Calculated properties

At the r2SCAN level, cubic Ba₆Sr₂RhPd in #225 shows an electric field gradient Vzz at Pd of 0.00 ×10²¹ V/m².
According to r2SCAN+rVV10, monoclinic C₁₀H₁₂ClNO₃ in #4 has an electric field gradient Vzz at N of -8.36 ×10²¹ V/m², a nitrogen electric field gradient (EFG) asymmetry parameter of 0.10, an absolute value of the nuclear quadrupole coupling constant of nitrogen of 4.13 MHz, a highest N NQR frequency of 3.20 MHz, an electric field gradient Vzz at Cl of 34.4 ×10²¹ V/m² and a chlorine electric field gradient (EFG) asymmetry parameter of 0.19.
At the r2SCAN level, hexagonal CaYPt₄In₂ in #187 shows an electric field gradient Vzz at In of 15.6 ×10²¹ V/m², an indium electric field gradient (EFG) asymmetry parameter of 0.00, an absolute value of the nuclear quadrupole coupling constant of indium of 292 MHz and a highest In NQR frequency of 48.6 MHz.
According to r2SCAN+rVV10, tetragonal Tl₄CdBr₆ in #128 has an electric field gradient Vzz at Tl of -3.81 ×10²¹ V/m², a thallium electric field gradient (EFG) asymmetry parameter of 0.91, an electric field gradient Vzz at Cd of -7.79 ×10²¹ V/m² and a cadmium electric field gradient (EFG) asymmetry parameter of 0.00.
At the r2SCAN+U+rVV10 level, monoclinic Tl₂CaFeCl₆ in #14 shows an electric field gradient Vzz at Tl of 3.83 ×10²¹ V/m², a thallium electric field gradient (EFG) asymmetry parameter of 0.90, an electric field gradient Vzz at Ca of 0.64 ×10²¹ V/m², a calcium electric field gradient (EFG) asymmetry parameter of 0.64, an absolute value of the nuclear quadrupole coupling constant of calcium of 0.634 MHz and a highest Ca NQR frequency of 0.130 MHz.
At the r2SCAN level, tetragonal YPt₂O₄ in #88 shows an electric field gradient Vzz at Y of 5.16 ×10²¹ V/m², an yttrium electric field gradient (EFG) asymmetry parameter of 0.00, an electric field gradient Vzz at O of -10.3 ×10²¹ V/m², an oxygen electric field gradient (EFG) asymmetry parameter of 0.57, an absolute value of the nuclear quadrupole coupling constant of oxygen of 6.40 MHz and a highest O NQR frequency of 1.82 MHz.
According to r2SCAN, tetragonal Sr₂MgPd₃As₄ in #115 has an electric field gradient Vzz at Sr of 1.76 ×10²¹ V/m², a strontium electric field gradient (EFG) asymmetry parameter of 0.42, an absolute value of the nuclear quadrupole coupling constant of strontium of 13.0 MHz, a highest Sr NQR frequency of 2.13 MHz, an electric field gradient Vzz at Mg of 0.05 ×10²¹ V/m² and a magnesium electric field gradient (EFG) asymmetry parameter of 0.00.
At the r2SCAN+rVV10 level, trigonal KAgTeBr₆ in #149 shows an electric field gradient Vzz at Te of -0.075 ×10²¹ V/m², a tellurium electric field gradient (EFG) asymmetry parameter of 0.08, an electric field gradient Vzz at Br of 36.6 ×10²¹ V/m², a bromine electric field gradient (EFG) asymmetry parameter of 0.33, an absolute value of the nuclear quadrupole coupling constant of bromine of 273 MHz and a highest Br NQR frequency of 139 MHz.
According to r2SCAN, tetragonal CuGaRhS₄ in #91 has an electric field gradient Vzz at Cu of 0.45 ×10²¹ V/m², a copper electric field gradient (EFG) asymmetry parameter of 0.46, an absolute value of the nuclear quadrupole coupling constant of copper of 2.40 MHz, a highest Cu NQR frequency of 1.24 MHz, an electric field gradient Vzz at Ga of -1.39 ×10²¹ V/m² and a gallium electric field gradient (EFG) asymmetry parameter of 0.75.
According to r2SCAN, monoclinic CaAuGaAl in #12 has an electric field gradient Vzz at Ca of 2.30 ×10²¹ V/m², a calcium electric field gradient (EFG) asymmetry parameter of 0.66, an absolute value of the nuclear quadrupole coupling constant of calcium of 2.27 MHz, a highest Ca NQR frequency of 0.464 MHz, an electric field gradient Vzz at Ga of 3.92 ×10²¹ V/m² and a gallium electric field gradient (EFG) asymmetry parameter of 0.52.
At the r2SCAN+rVV10 level, Fr2LiLuI6 in Fm-3m shows an electric field gradient Vzz at Fr of 0.00 ×10²¹ V/m², an electric field gradient Vzz at Li of 0.00 ×10²¹ V/m², an electric field gradient Vzz at Lu of 0.00 ×10²¹ V/m², an electric field gradient Vzz at I of 19.5 ×10²¹ V/m², an iodine electric field gradient (EFG) asymmetry parameter of 0.00 and an absolute value of the nuclear quadrupole coupling constant of iodine of 324 MHz.
At the r2SCAN+rVV10 level, tetragonal RbLiSnSb₂ in #119 shows an electric field gradient Vzz at Rb of -0.20 ×10²¹ V/m², a rubidium electric field gradient (EFG) asymmetry parameter of 0.00, an absolute value of the nuclear quadrupole coupling constant of rubidium of 0.652 MHz, a highest Rb NQR frequency of 0.326 MHz, an electric field gradient Vzz at Li of -0.09 ×10²¹ V/m² and a lithium electric field gradient (EFG) asymmetry parameter of 0.00.
According to r2SCAN, tetragonal CaRu₂Zn₂B in #123 has an electric field gradient Vzz at Ca of -3.25 ×10²¹ V/m², a calcium electric field gradient (EFG) asymmetry parameter of 0.00, an absolute value of the nuclear quadrupole coupling constant of calcium of 3.21 MHz, a highest Ca NQR frequency of 0.688 MHz, an electric field gradient Vzz at Ru of 13.4 ×10²¹ V/m² and a ruthenium electric field gradient (EFG) asymmetry parameter of 0.56.
At the r2SCAN level, monoclinic SrGe₂O₃S₂ in #14 shows an electric field gradient Vzz at Sr of -1.95 ×10²¹ V/m², a strontium electric field gradient (EFG) asymmetry parameter of 0.52, an absolute value of the nuclear quadrupole coupling constant of strontium of 14.4 MHz and a highest Sr NQR frequency of 2.35 MHz.
According to r2SCAN+rVV10, BaSrMnS3 in Pnma has an electric field gradient Vzz at Ba of 7.65 ×10²¹ V/m², a barium electric field gradient (EFG) asymmetry parameter of 0.94, an absolute value of the nuclear quadrupole coupling constant of barium of 43.6 MHz, a highest Ba NQR frequency of 24.8 MHz, an electric field gradient Vzz at Sr of -2.27 ×10²¹ V/m² and a strontium electric field gradient (EFG) asymmetry parameter of 0.40.
According to r2SCAN, Pd6BiSb in P4/mmm has an electric field gradient Vzz at Bi of 3.01 ×10²¹ V/m², a bismuth electric field gradient (EFG) asymmetry parameter of 0.00, an absolute value of the nuclear quadrupole coupling constant of bismuth of 30.8 MHz, a highest Bi NQR frequency of 5.13 MHz, an electric field gradient Vzz at Sb of -1.58 ×10²¹ V/m² and an antimony electric field gradient (EFG) asymmetry parameter of 0.00.
According to r2SCAN, orthorhombic La₅Rh₂Pd₂ in #64 has an electric field gradient Vzz at Rh of -5.89 ×10²¹ V/m², a rhodium electric field gradient (EFG) asymmetry parameter of 0.36, an electric field gradient Vzz at Pd of -4.52 ×10²¹ V/m², a palladium electric field gradient (EFG) asymmetry parameter of 0.08, an absolute value of the nuclear quadrupole coupling constant of palladium of 72.1 MHz and a highest Pd NQR frequency of 21.6 MHz.
According to r2SCAN, KNa4H5 in C2/m has an electric field gradient Vzz at K of 1.68 ×10²¹ V/m², a potassium electric field gradient (EFG) asymmetry parameter of 0.66, an absolute value of the nuclear quadrupole coupling constant of potassium of 2.45 MHz and a highest K NQR frequency of 1.31 MHz.
At the r2SCAN level, HfTiO4 in P2/c shows an electric field gradient Vzz at Hf of -17.0 ×10²¹ V/m², a hafnium electric field gradient (EFG) asymmetry parameter of 0.43, an absolute value of the nuclear quadrupole coupling constant of hafnium of 1384 MHz, a highest Hf NQR frequency of 291 MHz, an electric field gradient Vzz at Ti of -6.35 ×10²¹ V/m² and a titanium electric field gradient (EFG) asymmetry parameter of 0.26.
According to r2SCAN, hexagonal Pd₅In in #189 has an electric field gradient Vzz at In of 1.74 ×10²¹ V/m², an indium electric field gradient (EFG) asymmetry parameter of 0.00, an absolute value of the nuclear quadrupole coupling constant of indium of 32.4 MHz and a highest In NQR frequency of 5.41 MHz.
According to r2SCAN+rVV10, triclinic C₈H₁₂IN₃ in #2 has an electric field gradient Vzz at I of -2.28 ×10²¹ V/m², an iodine electric field gradient (EFG) asymmetry parameter of 0.62, an absolute value of the nuclear quadrupole coupling constant of iodine of 37.9 MHz and a highest I NQR frequency of 10.7 MHz.
According to r2SCAN+U, La2MnFeO6 in P-1 has an electric field gradient Vzz at La of 8.06 ×10²¹ V/m², a lanthanum electric field gradient (EFG) asymmetry parameter of 0.27, an absolute value of the nuclear quadrupole coupling constant of lanthanum of 40.2 MHz, a highest La NQR frequency of 8.54 MHz, an electric field gradient Vzz at Mn of 0.77 ×10²¹ V/m² and a manganese electric field gradient (EFG) asymmetry parameter of 0.36.
According to r2SCAN, tetragonal YRh₄Zn₃ in #123 has an electric field gradient Vzz at Y of 0.46 ×10²¹ V/m², an yttrium electric field gradient (EFG) asymmetry parameter of 0.00, an electric field gradient Vzz at Rh of -2.40 ×10²¹ V/m² and a rhodium electric field gradient (EFG) asymmetry parameter of 0.56.
At the r2SCAN level, triclinic zinc pyrophosphate (Zn₂P₂O₇) in #2 shows an electric field gradient Vzz at Zn of -5.90 ×10²¹ V/m², a zinc electric field gradient (EFG) asymmetry parameter of 0.80, an absolute value of the nuclear quadrupole coupling constant of zinc of 17.4 MHz, a highest Zn NQR frequency of 4.75 MHz, an electric field gradient Vzz at P of 6.47 ×10²¹ V/m² and a phosphorus electric field gradient (EFG) asymmetry parameter of 0.24.